First-principles data

r²SCAN run on Ga3IrSc6 [P2_1/m, no. 11] finished: bandgap calculated with spin–orbit coupling (SOC) = 0.00 eV
r²SCAN run on IrB [P-6m2] finished: bandgap calculated with spin–orbit coupling (SOC) = 0.00 eV
HSE06 run on Ni18Bi3AsS16 [I4/mmm, no. 139] finished: bandgap calculated with spin–orbit coupling (SOC) = 0.00 eV
HSE06 run on LiTeI4 [Cccm] finished: bandgap calculated with spin–orbit coupling (SOC) = 0.00 eV
r²SCAN run on Zn6Au2Mg [C2/m, no. 12] finished: bandgap calculated with spin–orbit coupling (SOC) = 0.00 eV
r²SCAN run on Pd2GeSb [Pmc21] finished: bandgap calculated with spin–orbit coupling (SOC) = 0.00 eV
HSE06 run on GeSb3Te6 [P2_1/m, no. 11] finished: bandgap calculated with spin–orbit coupling (SOC) = 0.00 eV
HSE06 run on FeBi25O39 [R3, no. 146] finished: bandgap calculated with spin–orbit coupling (SOC) = 3.07 eV
r²SCAN run on Ag2IrMg6 [P-3m1, no. 164] finished: bandgap calculated with spin–orbit coupling (SOC) = 0.00 eV
r²SCAN run on BiGa4Ag [C2/m, no. 12] finished: bandgap calculated with spin–orbit coupling (SOC) = 0.00 eV
r²SCAN run on InAu4Ge [C2/m, no. 12] finished: bandgap calculated with spin–orbit coupling (SOC) = 0.00 eV
r²SCAN run on Ta5GeSi2 [I4/mcm] finished: bandgap calculated with spin–orbit coupling (SOC) = 0.00 eV